Computed values

| crystal | space group | case | method | volume [Å³/atom] |
|---|---|---|---|---|
| rhombohedral As2In4NP | R3m, rhombohedral | uniaxial [1-100] strain of +1% | GFN1-xTB (tight binding) | 25 |
| tetragonal BaGa3Zn | I-4m2, tetragonal | - | PET-MAD-S 1.6 (machine-learned potential) | 22 |
| tetragonal AlIn2Ti3 | P4/mmm, tetragonal | - | AM05 | 18 |
| Pt2CuAl4 | P4/mmm | - | GGA-PBEsol | 15 |